According to r2SCAN+rVV10, intermetallic Gd<sub>2</sub>In<sub>3</sub>Sn<sub>3</sub> (Pmmm) has a mass per unit volume of 8.42 g/cm³, an energy relative to the most stable decomposition products of 6 meV atom⁻¹, a cohesive energy E<sub>c</sub> of 3.89 eV/atom and a total DOS at the Fermi energy of 0.41 per eV per atom.
At the r2SCAN meta-GGA level, the zirconium nickel germanide ZrNi<sub>3</sub>Ge<sub>2</sub> (C2/m) shows an enthalpy of formation of -0.55 eV/atom.
According to r2SCAN meta-GGA, the zirconium nickel arsenide ZrNiAs (Pnma) has a mass per unit volume of 8.13 g/cm³, an energy relative to the most stable decomposition products of 2 meV atom⁻¹, a cohesive energy E<sub>c</sub> of 5.36 eV/atom and a total DOS at the Fermi energy of 0.45 per eV per atom.
At the r2SCAN+rVV10 level, the (011) surface of Bi24ZrSb7S48 (P1) shows a surface formation energy of 0.40 J m⁻².
At the HSE06 hybrid DFT level, GeMg<sub>2</sub>N<sub>4</sub>Si (Pmn2<sub>1</sub>) shows a smallest vertical energy difference, up to 5 eV, between the electron band and the next band near the conduction band edge in HSE06 of 1.71 eV.
At the HSE06 hybrid DFT level, the potassium lithium indium arsenide K<sub>2</sub>LiInAs<sub>2</sub> (Cmce) shows a computed band gap of 1.42 eV.
At the r2SCAN+rVV10 level, CuTa2Te4 (P21/m) (face: (0 0 1)) shows a surface energy γ of the (001) face with its energetically favored termination of 0.29 J m⁻² and an electron work function ϕ of the (001) facet in its energetically favoured termination of 5.09 eV.
According to r2SCAN meta-GGA, layered antiperovskite Li7O2Br3 (I4/mmm) has a net spin moment of 0.00 μB per atom.